DFT results

compound  space group  system  functional  result
silver copper sulfide (AgCuS)  Cmcm  under biaxial strain of +0.75% in the (100) plane  GGA-PBEsol  longest Ag bond length in the first coordination shell 2.416 Å
silver oxide (Ag$_{2}$O$_{3}$)  Fdd2  under uniaxial strain of +1.6% in the [001] direction  GGA-PBE  longest Ag bond length in the first coordination shell 2.074 Å; mean transverse normal strain -0.423 %
AgCuCd intermetallic  Imma  under uniaxial strain of -1.5% in the [001] direction  GGA-PBEsol  longest Ag bond length in the first coordination shell 3.048 Å; mean transverse normal strain 0.683 %
Ag$_{5}$CuIn$_{2}$ intermetallic  Pmm2  -  GGA-PBE  longest Ag bond length in the first coordination shell 3.039 Å